At the DFT (PBEsol) level, the (10-10) surface of Sr2Au3Ga6 (space group P-62m) (6.8 Å film) shows a surface energy of 0.93 J/m2.

At the rev-vdW-DF2 level, the (010) surface of NbPtGe (space group Pnma) (9.8 Å film) (remark: doubtful: it includes the strain energy of another functional's geometry) shows a surface energy of 2.14 J/m2.

At the DFT (r2SCAN) level, the (101) face of Hf₃Ru₂Ir (space group P4/mmm) (9.2 Å thin film) shows a surface energy of 2.59 J/m2.

At the DFT (PBEsol) level, the (100) face of MnFe₃Co (space group Cmmm) (7.9 Å thin film) (remark: doubtful) shows a surface energy of 2.78 J/m2.

At the r2SCAN+SOC level, the (001) surface of Sr2SiF8 (space group C2/m) (13.1 Å film) (remark: doubtful: it includes the strain energy of another functional's geometry) shows a surface energy of 0.60 J/m2.

At the DFT (PBEsol) level, the (100) face of VW₈ (space group I4/mmm) (4.7 Å thin film) shows a surface energy of 4.26 J/m2.

At the DFT (PBEsol) level, the (010) face of NiCu₂Sn₄ (space group C2/m) (4.1 Å thin film) shows a surface energy of 0.92 J/m2.

According to r2SCAN-L, the (110) face of NbNiAl₂ (space group P4/mmm) (10.1 Å thin film) (remark: doubtful: it includes the strain energy of another functional's geometry) has a surface energy of 1.78 J/m2.

According to r2SCAN+SOC, the (110) surface of ThSe (space group Pm-3m) (10.2 Å film) has a surface energy of 1.09 J/m2.

According to DFT (r2SCAN), the (001) face of MnCo₂ (space group Cmcm) (5.8 Å thin film) (remark: doubtful) has a surface energy of 0.86 J/m2.

At the DFT (PBEsol) level, the (11-20) surface of ZrIrAs (space group P-6m2) (10.8 Å film) shows a surface energy of 1.94 J/m2.

According to HSEsol, the (010) face of CrMoAs₂ (space group Pmc2₁) (18.7 Å thin film) (remark: doubtful: it includes the strain energy of another functional's geometry) has a surface energy of 2.59 J/m2.

According to DFT (PBEsol), the (111) face of K₂VBr₆ (space group Fm3̄m) (11.7 Å thin film) has a surface energy of 0.07 J/m2.

At the HSE12+SOC level, the (010) face of BiSO₃F (space group P2₁/m) (10.6 Å thin film) (remark: doubtful: it includes the strain energy of another functional's geometry) shows a surface energy of 0.25 J/m2.

According to hybrid DFT (HSE06), the (010) face of La₂PtGa (space group P2₁/m) (8.6 Å thin film) (remark: doubtful: it includes the strain energy of another functional's geometry) has a surface energy of 0.93 J/m2.

At the hybrid DFT (HSE06) level, the (110) face of PtNi₂CuAl₄ (space group P4mm) (8.2 Å thin film) (remark: doubtful: it includes the strain energy of another functional's geometry) shows a surface energy of 1.38 J/m2.